| Crystal | Symmetry | Theory | Result |
|---|---|---|---|
| Sr2YRh4Sb3 | #115 | r²SCAN | real dielectric function ε_1(633 nm) 2.8; imaginary part of the dielectric function at 633 nm 11 |
| Zr2WRu5B2 | #127 | r²SCAN | electric field gradient (EFG) V_zz at boron nuclei 0.02 ×10²¹ V/m² |
| SrB2S4 | #66 | r²SCAN | electric field gradient (EFG) V_zz at strontium nuclei 4.42 ×10²¹ V/m²; strontium electric field gradient (EFG) asymmetry parameter 0.06; magnitude of C_Q(Sr) 32.6 MHz; highest NQR transition frequency for Sr 5.44 MHz; electric field gradient (EFG) V_zz at boron nuclei -0.108 ×10²¹ V/m²; boron electric field gradient (EFG) asymmetry parameter 0.15 |
| Ra3CoO5 | #140 | HSE06 | theoretical energy gap 1.98 eV |